At the HSE06-D3(BJ)//r2SCAN+rVV10 level, tetrakis(dimethylamido)hafnium adsorbed on a full inhibitor layer of hexafluoroacetylacetone (enol) (bound by Hhfac + OH* → C5HO2F6* + H2O; 2.5 per nm²) on amorphous HfO2 with 6.7 OH per nm² (1.19 nm² cell) (remark: not checked against measurements; one patch of a glass that a learned potential made) shows an energy of molecular adsorption, with negative values meaning bound of -0.59 eV.

According to ωB97M-V//r2SCAN+rVV10, trichloro(cyclopentadienyl)hafnium adsorbed on a full inhibitor layer of acetylacetone (enol) (bound by Hacac + NH2* → C5H7O2* + NH3; 3.4 per nm²), less one molecule per cell, on amorphous Si3N4 with 4.3 NH2 and 4.3 NH per nm² (1.16 nm² cell) (remark: not checked against measurements; one patch of a glass that a learned potential made; the slab has a lower form) has an energy of molecular adsorption, with negative values meaning bound of -1.07 eV.

At the optB88-vdW//r2SCAN+rVV10 level, AlCl3 adsorbed on a full inhibitor layer of (dimethylamino)trimethylsilane (bound by SiMe3(NMe2) → SiC5H14N* + ½ H2; 2.0 per nm²), less one molecule per cell, on bare W(110) slab (cell footprint 1.48 nm²) (remark: not checked against measurements) shows an energy of molecular adsorption, with negative values meaning bound of -2.90 eV.

According to HSE06-D3(BJ)//r2SCAN+rVV10, Mo(CO)6 adsorbed on a full inhibitor layer of trimethoxy(phenyl)silane (bound by SiPh(OMe)3 + H* → SiC8H11O2* + CH4O; 2.1 per nm²), less one molecule per cell, on amorphous SiO2 with 4.1 OH per nm² (1.45 nm² cell) (remark: not checked against measurements; one patch of a glass that a learned potential made; the reference layer relaxed to a lower form; the slab has a lower form) has an energy of molecular adsorption, with negative values meaning bound of -0.89 eV.

According to optB88-vdW//r2SCAN+rVV10, tricarbonyl(trimethylenemethane)ruthenium adsorbed on a full inhibitor layer of butanethiol (bound by BuSH → C4H9S* + ½ H2; 5.6 per nm²) on pristine TiN(100) (cell footprint 1.78 nm²) (remark: not checked against measurements; its electronic state is in doubt; the reference layer relaxed to a lower form) has an energy of molecular adsorption, with negative values meaning bound of -0.41 eV.

According to rev-vdW-DF2//r2SCAN+rVV10, bis(ethylcyclopentadienyl)ruthenium adsorbed on a full inhibitor layer of aniline (bound by aniline + OH* → C6H6N* + H2O; 4.5 per nm²) on OH-terminated amorphous Al2O3 (7.2 OH nm⁻²) (cell footprint 1.11 nm²) (remark: not checked against measurements; one patch of a glass that a learned potential made; the slab has a lower form) has an energy of molecular adsorption, with negative values meaning bound of -0.60 eV.

At the rev-vdW-DF2//r2SCAN+rVV10 level, RuO4 adsorbed on a full inhibitor layer of ethanethiol (bound by EtSH → C2H5S* + ½ H2; 6.3 per nm²) on bare Ru(0001) slab (cell footprint 1.57 nm²) (remark: not checked against measurements; it binds more strongly between the inhibitors; the adsorbed precursor is ionized, so this holds only at about one per cell) shows an energy of molecular adsorption, with negative values meaning bound of -1.04 eV.

At the optB88-vdW//r2SCAN+rVV10 level, HfCl4 adsorbed on a full inhibitor layer of (dimethylamino)trimethylsilane (bound by SiMe3(NMe2) + H* → SiC3H9* + C2H7N; 2.8 per nm²) on Cu2O(100) surface bearing 5.6 bridging OH groups per nm², representing the native oxide of copper (cell footprint 1.43 nm²) (remark: not checked against measurements) shows an energy of molecular adsorption, with negative values meaning bound of -0.49 eV.

At the r2SCAN+rVV10 level, isopropoxodimethylaluminium adsorbed on bare Mo(110) (1.12 nm² cell) shows an energy of molecular adsorption, with negative values meaning bound of -2.87 eV.

At the r2SCAN+rVV10 level, pentakis(dimethylamido)tantalum adsorbed on a full inhibitor layer of acetic acid (bound by AcOH → C2H3O2* + ½ H2; 6.7 per nm²) on bare Cu(111) slab (cell footprint 1.48 nm²) (remark: not checked against measurements) shows an energy of molecular adsorption, with negative values meaning bound of -0.60 eV.

At the r2SCAN+rVV10 level, H2O adsorbed on a full inhibitor layer of butanethiol (bound by BuSH + OH* → C4H9S* + H2O; 2.7 per nm²) on OH-terminated amorphous TiO2 (4.1 OH nm⁻²) (cell footprint 1.46 nm²) (remark: this method missed its lab check on layers' densities and losses; one patch of a glass that a learned potential made) shows an energy of molecular adsorption, with negative values meaning bound of -0.87 eV.

At the optB88-vdW//r2SCAN+rVV10 level, bis(ethylbenzene)molybdenum adsorbed on Si(100)-(2×1), with one H on each dimer atom (1.18 nm² cell) (remark: not checked against measurements; a structure isn't fully relaxed; an electron probably moves on adsorption; crowded by its periodic images) shows an energy of molecular adsorption, with negative values meaning bound of -0.97 eV.

According to rev-vdW-DF2//r2SCAN+rVV10, TiCl4 adsorbed on disordered RuO2 layer on Ru(0001), with 3.8 OH per nm² (a model of ruthenium's native oxide) (cell footprint 1.57 nm²) (remark: not checked against measurements; a structure isn't fully relaxed; its electronic state is in doubt; one patch of a glass that a learned potential made; the reference surface relaxed to a lower form) has an energy of molecular adsorption, with negative values meaning bound of -2.01 eV.

According to rev-vdW-DF2//r2SCAN+rVV10, MoO2Cl2 adsorbed on a full inhibitor layer of trimethoxy(propyl)silane (bound by Si(nPr)(OMe)3 → SiC5H13O2* + CH3O*; 1.3 per nm²), less one molecule per cell, on bare C54-phase TiSi2(001) (cell footprint 1.57 nm²) (remark: not checked against measurements; the slab has a lower form) has an energy of molecular adsorption, with negative values meaning bound of -4.62 eV.

At the r2SCAN+rVV10 level, MoCl5 adsorbed on a full inhibitor layer of (dimethylamino)trimethylsilane (bound by SiMe3(NMe2) + H* → SiC3H9* + C2H7N; 2.5 per nm²), less one molecule per cell, on amorphous Si2N2O (1.7 NH2/nm², 3.4 OH/nm², 3.4 NH/nm²) (cell footprint 1.18 nm²) (remark: not checked against measurements; one patch of a glass that a learned potential made; the slab has a lower form) shows an energy of molecular adsorption, with negative values meaning bound of -0.73 eV.

According to rev-vdW-DF2//r2SCAN+rVV10, H2 adsorbed on clean CoSi2(111) terminated by a Si-Co-Si trilayer (cell footprint 1.10 nm²) (remark: not checked against measurements) has an energy of molecular adsorption, with negative values meaning bound of -0.06 eV.